According to DFT (LDA), a slab model of the (001) surface of NbB (niobium boride) (~8 Å thick, outermost Nb replaced by Mo) has a density of states within about 0.2 eV of the Fermi energy of 0.570 states/eV per atom.
According to DFT-r2SCAN, the (110) surface of rock-salt TiN (Fm-3m) (13.4 Å film) has a density of states within about 0.2 eV of the Fermi energy of 0.411 states/eV per atom.
At the rev-vdW-DF2 level, a slab model of the (001) surface of Ta-W compound TaW2 (film thickness ~14 Å, {110}-oriented with respect to the parent cubic axes, Mo in place of the outermost W) shows a density of states within about 0.2 eV of the Fermi energy of 0.631 states/eV per atom.
At the DFT (LDA) level, the (010) surface of rammelsbergite (NiAs2) (Pnnm) (14.4 Å film) shows a density of states within about 0.2 eV of the Fermi energy of 0.427 states/eV per atom.
At the DFT-PBE level, the (001) facet of rocksalt AlAs (15.8 Å slab) shows a density of states within about 0.2 eV of the Fermi energy of 0.419 states/eV per atom.
At the DFT-PBEsol level, the (010) facet of Mo3WSi8 (molybdenum tungsten silicide) (No. 71) (7.8 Å slab) shows a density of states within about 0.2 eV of the Fermi energy of 0.592 states/eV per atom.
At the DFT-r2SCAN level, NbWGe2Si2 (No. 12) shows a density of states within about 0.2 eV of the Fermi energy of 0.244 states/eV per atom.
According to DFT-PBE, the (010) surface of V2HfTa2C5 (Imm2) (6.6 Å film) has a density of states within about 0.2 eV of the Fermi energy of 0.414 states/eV per atom.